a single Sn adatom on Rh(110) by transition-state theory on PBEsol (remark: the same calculation in r2SCAN+rVV10 missed its lab check on barriers) => hop frequency per pathway in the easiest direction at 25 °C 46000 s⁻¹, hop frequency per pathway in the easiest direction at 100 °C 1.5e+06 s⁻¹, hop frequency per pathway in the easiest direction at 250 °C 8.2e+07 s⁻¹, hop frequency per pathway in the easiest direction at 400 °C 7.5e+08 s⁻¹
α-Ga2O3 in R-3c, Mn on Ga's site, charge +1, 3 unpaired electrons, no free-carrier scattering, 1e20 defects/cm³ by HSE06 (partly with r2SCAN force constants) + T-matrix and Boltzmann transport (remark: the same calculation in r2SCAN missed its lab check on dopants that give free carriers; leaves out scattering by the defect's spin or reorientation) => mean inverse phonon lifetime at 1.5 THz from the defect mass difference alone 0.011 ns⁻¹, mean inverse phonon lifetime at 2 THz from the defect mass difference alone 0.039 ns⁻¹, mean inverse phonon lifetime at 3 THz from the defect mass difference alone 0.27 ns⁻¹, mean inverse phonon lifetime at 4 THz from the defect mass difference alone 1.7 ns⁻¹, mean inverse phonon lifetime at 6 THz from the defect mass difference alone 4.8 ns⁻¹, mean inverse phonon lifetime at 8 THz from the defect mass difference alone 6.8 ns⁻¹
AlNi in Pm-3m, randomly distributed substitutional Mg on Al sites, 25.0 per 100 lattice sites, or 50% of the Al sites by r2SCAN on PBEsol geometries => DOS at EF 0.50 states/(eV atom)
polar orthorhombic (Pca21) ZrO2 with Ba on 6.25% of the cation sites and Ta on 12.5% of the cation sites, stress-free, one quasi-random Zr26Ta4Ba2O64 cell by r2SCAN+rVV10 => volume per cation 34.49 Å^3, mean polar off-site displacement of the anion sublattice from fluorite 0.299 Å
TeZn in F-43m, pair made of a Te vacancy and a Te vacancy, in its lowest form at each charge by HSE06 hybrid DFT (remark: not checked against measurements) => thermodynamic transition level ε(+2/0) relative to the valence band maximum at a hydrostatic volumetric strain of -1.5% 1.048 eV, thermodynamic transition level ε(+2/0) relative to the valence band maximum at a hydrostatic volumetric strain of +1.5% 1.248 eV, (+2/0) transition level above the valence band maximum under -2% biaxial (001) in-plane strain, for the lowest-energy orientation 0.907 eV, thermodynamic transition level (+2/0) relative to the valence band maximum, uniaxial stress along [110] giving -1% strain, energetically preferred orientation 1.055 eV, thermodynamic transition level (+2/0) relative to the valence band maximum, uniaxial stress along [110] giving +1% strain, energetically preferred orientation 1.152 eV
O vacancy with 2 neighboring O replaced by 2 N, near the a-ZrO2/a-Al2O3 interface, 0.1 Å into the amorphous Al2O3 from interface 1 by HSE06 hybrid DFT (remark: one site in one model; the defect moves or rebonds away from this site) => net spin magnetic moment in charge state +1 1 μ_B, Hirshfeld spin population of the most spin-polarized atom, N, charge state +1 0.72 μ_B
a-In–Ga–Zn–O with cation ratio In:Ga:Zn = 5:1:6, O atom (bonded to 2 In and 2 Zn at 1.93 to 2.19 Å), defect-free, quenched sample 6 by r2SCAN meta-GGA (remark: such values missed their lab check; a learned potential made the glass) => ¹⁷O quadrupole coupling C_Q (eQV_zz/h) 1.52 MHz, EFG asymmetry parameter η 0.53
alpha-Al2O3, C replacing O, net spin 0 μB at charge +2 and 1 μB at charge +1 by HSE06 + one-dimensional multiphonon theory (remark: it has rearranged away from the named sites; a lower electronic state was found; one charge is never the lowest (negative U); the carrier changes its orbital on the way; depends on where the coupling is taken; such values missed their lab check badly, and real capture can be far faster) => direct multiphonon hole capture cross-section at room temperature, charge state +1 4.5e-21 cm², direct multiphonon hole capture cross-section at 150 K, charge state +1 4.4e-22 cm², direct multiphonon hole capture cross-section at 450 K, charge state +1 1.6e-20 cm², hole capture coefficient Cp at room temperature by direct multiphonon capture, initial charge state +1 3.5e-14 cm³/s, apparent activation energy Eσ for hole capture at charge +1, from the cross-section near 300 K 0.08 eV